Simulation summary

We ran r2SCAN+rVV10 on Bi2SnS4 (space group R-3m) and found that its density is 6.16 g/cc, its energy above the lowest-energy combination of other phases is 48 meV per atom and its E_coh is 3.41 eV/atom.

When La2Bi (space group I4/mmm) is calculated with r²SCAN, the density is 7.81 g/cc, the energy above the lowest-energy combination of other phases is -31 meV per atom, the E_coh is 4.30 eV/atom and the density of states at the Fermi energy is 0.78 per eV per atom.

We ran r2SCAN+rVV10 on Bi8Te9 (space group R-3m) and found that its density is 7.88 g/cc, its energy above the lowest-energy combination of other phases is 1 meV per atom, its E_coh is 2.76 eV/atom and its density of states at the Fermi energy is 0.01 per eV per atom.

When cubic KAlO2 is calculated with r²SCAN, the density is 2.56 g/cc, the energy above the lowest-energy combination of other phases is 80 meV per atom and the E_coh is 5.26 eV/atom.

We ran r2SCAN+U on BaNi2(AsO4)2 (space group R-3) and found that its density is 5.26 g/cc and its energy above the lowest-energy combination of other phases is -30 meV per atom.

When Zr6C3O2 (space group C2/m) is calculated with PBEsol, the density is 6.92 g/cc, the energy above the lowest-energy combination of other phases is -45 meV per atom and the density of states at the Fermi energy is 0.26 per eV per atom.

We ran r2SCAN+rVV10 on Ti2BN (space group Cmcm) and found that its density is 4.99 g/cc, its energy above the lowest-energy combination of other phases is 18 meV per atom, its E_coh is 6.73 eV/atom and its density of states at the Fermi energy is 0.34 per eV per atom.

When Y2ScCu4Ge4 (space group Immm) is calculated with r²SCAN, the density is 6.84 g/cc, the energy above the lowest-energy combination of other phases is 17 meV per atom, the E_coh is 4.59 eV/atom and the density of states at the Fermi energy is 0.19 per eV per atom.

When Pt3Al (space group Pm-3m) is calculated with r²SCAN, the density is 17.29 g/cc, the energy above the lowest-energy combination of other phases is 18 meV per atom, the E_coh is 5.86 eV/atom and the density of states at the Fermi energy is 0.69 per eV per atom. As measured, Pt3Al (phase not stated) has a density of 17.453 g/cm³ (X-ray).

When Zn7BeTi8N16 (space group P1) is calculated with r2SCANh, the density is 4.80 g/cc and the energy above the lowest-energy combination of other phases is 22 meV per atom.

We ran r²SCAN on Sc3Ir4Al (space group Pmmm) and found that its density is 12.27 g/cc, its energy above the lowest-energy combination of other phases is 26 meV per atom, its E_coh is 6.60 eV/atom and its density of states at the Fermi energy is 0.09 per eV per atom.

When Sc7Ga2Te2 (space group Imm2) is calculated with r2SCAN+rVV10, the density is 4.75 g/cc, the energy above the lowest-energy combination of other phases is 20 meV per atom, the E_coh is 4.50 eV/atom and the density of states at the Fermi energy is 0.59 per eV per atom.

We ran r²SCAN on CaNi6Si4 (space group P-6m2) and found that its density is 6.11 g/cc, its energy above the lowest-energy combination of other phases is 3 meV per atom, its E_coh is 5.01 eV/atom and its density of states at the Fermi energy is 0.45 per eV per atom.

We ran r2SCAN+U on ScTiVO4 (space group P4322) and found that its density is 4.23 g/cc.

When Hg12Cd11VO24 (space group C2/m) is calculated with r²SCAN, the density is 8.76 g/cc, the energy above the lowest-energy combination of other phases is 55 meV per atom, the E_coh is 2.79 eV/atom and the density of states at the Fermi energy is 0.05 per eV per atom.

We ran r2SCAN+rVV10 on PtBrCl (space group R-3m) and found that its density is 6.85 g/cc, its energy above the lowest-energy combination of other phases is 32 meV per atom and its E_coh is 3.40 eV/atom.

We ran r2SCAN+rVV10 on HgSnAs2 (space group I-42d) and found that its density is 6.93 g/cc, its energy above the lowest-energy combination of other phases is 18 meV per atom, its E_coh is 2.62 eV/atom and its density of states at the Fermi energy is 0.01 per eV per atom.

We ran r²SCAN on ordered LiTe0.5S1.5 (space group P21/c) and found that its density is 3.19 g/cc, its energy above the lowest-energy combination of other phases is -44 meV per atom and its E_coh is 3.17 eV/atom.

We ran r²SCAN on half-Heusler ZrPtSn and found that its density is 10.36 g/cc, its energy above the lowest-energy combination of other phases is -266 meV per atom and its E_coh is 6.00 eV/atom.

When monoclinic InTaO4 is calculated with r2SCAN+rVV10, the density is 8.31 g/cc, the energy above the lowest-energy combination of other phases is -62 meV per atom and the E_coh is 6.41 eV/atom.

When CuV5O12 (space group C2) is calculated with r2SCAN+U, the density is 3.56 g/cc and the energy above the lowest-energy combination of other phases is 23 meV per atom.

We ran r2SCAN+rVV10 on Cd2SnO4 (space group Pbam) and found that its density is 7.70 g/cc, its energy above the lowest-energy combination of other phases is -18 meV per atom and its E_coh is 4.12 eV/atom.

When CuAgAu2 (space group P4/mmm) is calculated with LDA, the density is 15.64 g/cc, the energy above the lowest-energy combination of other phases is -3 meV per atom and the density of states at the Fermi energy is 0.27 per eV per atom.

When Ca6PbO8 (space group Fm-3m) is calculated with r²SCAN, the density is 4.34 g/cc, the energy above the lowest-energy combination of other phases is 25 meV per atom and the E_coh is 5.33 eV/atom.